HISS run on Mg2TaN3, (100) thin film, approximately 10 Å in thickness, {11-20}-oriented in the parent hexagonal frame, zinc in place of the outermost magnesium finished: electron affinity χ = 2.91 eV
HISS run on monoclinic YGaI4 [C2/m], two-dimensional crystal, 1 layer thick finished: electron affinity χ = 3.61 eV
r2SCAN run on La2NiTiO6 [R-3], (11-20) surface, 5.6 Å film (remark: not the ground state) finished: electron affinity χ = 3.28 eV
HSE06 run on trigonal BaMgBiH [P3m1], (11-20) face, 12.0 Å thick film finished: electron affinity χ = 2.69 eV
r2SCAN run on monoclinic BiInTe3 [P2_1/m], two-dimensional crystal, 2 layers thick finished: electron affinity χ = 4.61 eV
r2SCAN run on cubic CeO2, (111) face, 15.6 Å thick film finished: electron affinity χ = 4.42 eV [experiment: CeO2 (Fm-3m): electron affinity 4 eV (from conduction band minimum versus vacuum)]
r2SCAN run on orthorhombic ZrTaN3 [Pnma], (001) face, 12.0 Å thick film finished: electron affinity χ = 4.60 eV
r2SCAN run on Mg2Cd3S4Se [R3m], (11-20) surface, 6.2 Å film finished: electron affinity χ = 3.57 eV
HSEsol run on trigonal MgZn2N2 [P-3m1], (10-11) face, 12.8 Å thick film finished: electron affinity χ = 3.04 eV
HSEsol run on orthorhombic GdSI [Pmmn], two-dimensional crystal, 2 layers thick finished: electron affinity χ = 3.93 eV
r2SCAN run on Mg2Zn3SSe4 [Imm2], (100) surface, 8.0 Å film finished: electron affinity χ = 3.37 eV
PBEsol run on YBr3, neutral Br-on-Y antisite in a sheet, 32-atom cell finished: electron affinity χ = 6.40 eV